Computed values

HfZrO4 (P21), interstitial Ar, an ordered alloy, with the pure elements as reservoirs; HSE06 (remark: a lower state may be missing; not checked against measurements); formation energy with the Fermi level at midgap 7.29 eV; stable charge state q at midgap E_F 0.00 e; defect formation energy at the valence band maximum (q = 0) 7.29 eV
MgZnSe2 (P-4m2), Rh on Mg's site, an ordered alloy, with the pure elements as reservoirs; r2SCAN+rVV10 with HSE06 band edges (remark: not checked against measurements); formation energy with the Fermi level at midgap 3.77 eV; stable charge state q at midgap E_F 0.00 e
clausthalite (lead selenide), Pd(i), with the pure elements as reservoirs; HSE06 (remark: a lower state may be missing; a hybrid suits this metal reservoir poorly; not checked against measurements); formation energy with the Fermi level at midgap 0.47 eV; stable charge state q at midgap E_F 0.00 e; defect formation energy at the valence band maximum (q = 0) 0.47 eV
rock-salt lead(II) sulfide, Au(i), with the pure elements as reservoirs; rev-vdW-DF2 with HSE06 band edges (remark: a lower state may be missing; not checked against measurements); formation energy with the Fermi level at midgap 1.70 eV; stable charge state q at midgap E_F 1 e